DFT results

We ran rev-vdW-DF2 on gaseous Fe(C17H29)(C13H19) (C17H29 has SMILES CC(C)(C)c1cc(C(C)(C)C)[c-](C(C)(C)C)c1, C13H19 has SMILES C=C(C)[CH-]C1=CCC2CC1C2(C)C) (derived from the crystal (space group P212121, 4 formula units per primitive cell)) and found that its molecular dipole moment is 1.02 D and its mean bond length ⟨d(Fe–C)⟩ is 2.096 Å.
When gaseous Re(C10H8N)(CO)3 (C10H8N has SMILES C1=C[N-]C(=C2C=CC=C2)C=C1) (from the solid, SG P21/c, 4 formula units in the primitive cell) is calculated with rev-vdW-DF2, the molecular dipole moment is 5.28 D, the lowest ω_harm is 11 cm-1 and the mean bond length ⟨d(Re–C)⟩ is 2.171 Å.